Simulation summary

1. subsurface interstitial S under the Si-terminated IrSi(011) surface, axes b < a < c, 1.3 S atoms/nm², most stable site up to 2.15 Å deep: RPBE on rescaled rev-vdW-DF2 geometries (remark: the same calculation in rev-vdW-DF2 missed its lab check on pure metals; metastable, as a structure with a displaced host atom lies over 1 eV lower) E_abs (S reference: H2S(g) − H2(g), exothermic if < 0) 3.08 eV, E − E(S on surface) 3.80 eV
2. subsurface P interstitial in Ru(10-10), P: 1.4 at./nm², strongest-binding site 2.15–4.3 Å deep: BEEF-vdW on rescaled rev-vdW-DF2 geometries (remark: the same calculation in rev-vdW-DF2 missed its lab check on pure metals; metastable, as a structure with a displaced host atom lies over 1 eV lower) absorption energy of P relative to PH3(g) − 3/2 H2(g) (negative = exothermic) 2.67 eV, E − E(P on surface) 5.11 eV
3. subsurface interstitial P under the stepped Ir(211) surface, 1.4 P atoms/nm², most stable site up to 2.15 Å deep: r²SCAN+rVV10 on rescaled rev-vdW-DF2 geometries (remark: the same calculation in rev-vdW-DF2 missed its lab check on pure metals; a host atom moved far off its site; metastable, as a structure with a displaced host atom lies lower) absorption energy of P relative to PH3(g) − 3/2 H2(g) (negative = exothermic) -0.22 eV, E − E(P on surface) 2.65 eV
4. S absorbed interstitially just under the Sc-terminated ScSi(010) surface, c shortest, b longest, 1.7 S atoms per nm², ground-state site at depth from 2.15 to 4.3 Å: BEEF-vdW on rescaled rev-vdW-DF2 geometries (remark: the same calculation in rev-vdW-DF2 missed its lab check on pure metals; metastable, as a structure with a displaced host atom lies over 1 eV lower) E_abs (S reference: H2S(g) − H2(g), exothermic if < 0) 0.67 eV, E − E(S on surface) 2.82 eV
5. Si/Ti-terminated TiSi(210) with B in a subsurface interstitial position, axes b < c < a, 1.0 B atoms/nm², most stable site 2.15 to 4.3 Å deep: RPBE on rescaled rev-vdW-DF2 geometries (remark: the same calculation in rev-vdW-DF2 missed its lab check on pure metals) absorption energy of B relative to BH3(g) − 3/2 H2(g) (negative = exothermic) 0.20 eV, E − E(B on surface) -0.51 eV